DFT results

At the r²SCAN level, NiO6Ti2 [P42/mnm, tetragonal] shows a density ρ of 4.70 g/cc, an energy above the convex hull of competing phases of 91 meV per atom and a cohesive energy of the solid of 5.88 eV per atom. At the r²SCAN level, NiSiZr [Pnma, orthorhombic] shows a density ρ of 6.64 g/cc, an energy above the convex hull of competing phases of -37 meV per atom, a cohesive energy of the solid of 5.93 eV per atom and a total DOS at the Fermi energy of 0.16 per eV per atom. At the r²SCAN level, InLi2 [Cmcm, orthorhombic] shows a density ρ of 3.84 g/cc, an energy above the convex hull of competing phases of -11 meV per atom, a cohesive energy of the solid of 2.21 eV per atom and a total DOS at the Fermi energy of 0.24 per eV per atom. At the r²SCAN level, BeAl2O4 (beryllium aluminate) [Fd-3m, cubic] shows a density ρ of 3.71 g/cc, an energy above the convex hull of competing phases of 54 meV per atom and a cohesive energy of the solid of 6.37 eV per atom. In the lab, BeAl2O4 (orthorhombic, Pnma) shows a density of 3.76 g/cm³ (theoretical density). According to r²SCAN, Pr3Y2Pt3 [P63/mcm] has a density ρ of 9.54 g/cc, an energy above the convex hull of competing phases of 44 meV per atom and a total DOS at the Fermi energy of 1.02 per eV per atom. According to r²SCAN, Co2Mn3Te [Cmcm, orthorhombic] has a density ρ of 7.54 g/cc, an energy above the convex hull of competing phases of 159 meV per atom, a cohesive energy of the solid of 3.74 eV per atom and a total DOS at the Fermi energy of 0.28 per eV per atom. According to r2SCAN+rVV10, CdS (cadmium sulfide) [C2/m, monoclinic] has a density ρ of 4.36 g/cc, an energy above the convex hull of competing phases of 73 meV per atom and a cohesive energy of the solid of 2.92 eV per atom. When CdS (P63mc) is measured, the density is 4.82 g/cm³ (300 K) and the cohesive energy is 2.85 eV per atom (Born-Haber cycle). At the r²SCAN level, AsHfNSr [P4/nmm, tetragonal] shows a density ρ of 6.68 g/cc, an energy above the convex hull of competing phases of 63 meV per atom and a cohesive energy of the solid of 5.52 eV per atom. According to r²SCAN, Ba2O3Zr [Immm, orthorhombic] has a density ρ of 5.97 g/cc, an energy above the convex hull of competing phases of 121 meV per atom, a cohesive energy of the solid of 5.92 eV per atom and a total DOS at the Fermi energy of 0.12 per eV per atom. According to r2SCAN+rVV10, GdO (gadolinium monoxide) [P63/mmc, hexagonal] has a density ρ of 9.81 g/cc, an energy above the convex hull of competing phases of 14 meV per atom, a cohesive energy of the solid of 6.70 eV per atom and a total DOS at the Fermi energy of 0.02 per eV per atom. At the r2SCAN+rVV10 level, SeSiTi [P4/nmm, tetragonal] shows a density ρ of 5.28 g/cc, an energy above the convex hull of competing phases of -14 meV per atom, a cohesive energy of the solid of 5.12 eV per atom and a total DOS at the Fermi energy of 0.13 per eV per atom. According to r²SCAN, rock-salt TiC [Fm-3m] has a density ρ of 4.91 g/cc, a cohesive energy of the solid of 7.13 eV per atom and a total DOS at the Fermi energy of 0.124 per eV per atom. Experimentally, it has a density of 4.91 g/cm³ (293 K) and a cohesive energy of 7.1 eV per atom (cubic, atomization energy from thermochemical data at 298 K). According to r²SCAN, HfO5Sc2 [C2/c, monoclinic] has a density ρ of 5.86 g/cc, an energy above the convex hull of competing phases of 50 meV per atom and a cohesive energy of the solid of 7.36 eV per atom. According to r²SCAN, ScNi4Ge [Cccm] has a density ρ of 7.53 g/cc, an energy above the convex hull of competing phases of 24 meV per atom, a cohesive energy of the solid of 4.85 eV per atom and a total DOS at the Fermi energy of 0.75 per eV per atom. At the r2SCAN+rVV10 level, Mg17OsS18 [P4/mmm, tetragonal] shows a density ρ of 3.16 g/cc, an energy above the convex hull of competing phases of 76 meV per atom and a cohesive energy of the solid of 4.19 eV per atom. At the r2SCAN+rVV10 level, ZrS2 (zirconium disulfide) [Pnma, orthorhombic] shows a density ρ of 3.76 g/cc, an energy above the convex hull of competing phases of 6 meV per atom and a cohesive energy of the solid of 5.83 eV per atom. Experimentally, ZrS2 (P-3m1) has a cohesive energy of 5.98 eV per atom (heats of formation). Experimentally, ZrS2 (phase not stated) has a density of 3.87 g/cm³ (hexagonal). According to r²SCAN, Y5Ir3 [P63/mcm] has a density ρ of 9.07 g/cc, an energy above the convex hull of competing phases of 49 meV per atom, a cohesive energy of the solid of 6.03 eV per atom and a total DOS at the Fermi energy of 0.59 per eV per atom. According to r²SCAN, Nb29S4Se6 [C2/m, monoclinic] has a density ρ of 7.44 g/cc, an energy above the convex hull of competing phases of 19 meV per atom, a cohesive energy of the solid of 6.00 eV per atom and a total DOS at the Fermi energy of 0.62 per eV per atom. At the r²SCAN level, Ba4InPb4Zr27 [P4/mmm, tetragonal] shows a density ρ of 6.78 g/cc, an energy above the convex hull of competing phases of 71 meV per atom, a cohesive energy of the solid of 5.02 eV per atom and a total DOS at the Fermi energy of 1.06 per eV per atom. At the r²SCAN level, LaMn7Pt24 [Pm-3m] shows a density ρ of 17.48 g/cc, an energy above the convex hull of competing phases of 65 meV per atom, a cohesive energy of the solid of 5.61 eV per atom and a total DOS at the Fermi energy of 0.80 per eV per atom. At the GGA-PBEsol level, Sc4O [P63/mmc] shows a density ρ of 3.52 g/cc, an energy above the convex hull of competing phases of 56 meV per atom and a total DOS at the Fermi energy of 1.34 per eV per atom. At the HSE level, Cd7Hg8O16Pd [P21/c, monoclinic] (no spin) shows a density ρ of 8.66 g/cc. At the r2SCANh level, Ga32As8P23N [C222] shows a density ρ of 4.53 g/cc. According to r²SCAN, N2O3Zr3 [C2/c, monoclinic] has a density ρ of 5.73 g/cc, an energy above the convex hull of competing phases of 140 meV per atom and a cohesive energy of the solid of 7.16 eV per atom. According to r2SCAN+rVV10, Mg5Sc10Se3Te21Zr2 [P3m1, trigonal] (no spin) has a density ρ of 4.81 g/cc and a cohesive energy of the solid of 4.32 eV per atom. At the r²SCAN level, Ga2O5Sr2 [P21/c, monoclinic] shows a density ρ of 4.78 g/cc, an energy above the convex hull of competing phases of 83 meV per atom and a cohesive energy of the solid of 5.12 eV per atom. At the r²SCAN level, B9C14K4N5 [R3, rhombohedral] shows a density ρ of 1.94 g/cc, an energy above the convex hull of competing phases of 34 meV per atom and a cohesive energy of the solid of 6.46 eV per atom. According to r²SCAN, H2Ni10Pt9 [R-3m, rhombohedral] has a density ρ of 15.27 g/cc, a cohesive energy of the solid of 4.95 eV per atom and a total DOS at the Fermi energy of 0.614 per eV per atom. At the r²SCAN level, CGeMn3 [Pm-3m, cubic] shows a density ρ of 6.48 g/cc, an energy above the convex hull of competing phases of 53 meV per atom, a cohesive energy of the solid of 4.33 eV per atom and a total DOS at the Fermi energy of 0.67 per eV per atom. According to r²SCAN, B6Hf2Zr [P6/mmm, hexagonal] has a density ρ of 9.45 g/cc, an energy above the convex hull of competing phases of 1 meV per atom, a cohesive energy of the solid of 7.24 eV per atom and a total DOS at the Fermi energy of 0.08 per eV per atom. According to r²SCAN, HfNTa2 [P4/nmm, tetragonal] has a density ρ of 15.27 g/cc, an energy above the convex hull of competing phases of 57 meV per atom, a cohesive energy of the solid of 7.67 eV per atom and a total DOS at the Fermi energy of 0.57 per eV per atom. At the r²SCAN level, HfInO4Rb [P21/m, monoclinic] shows a density ρ of 6.03 g/cc.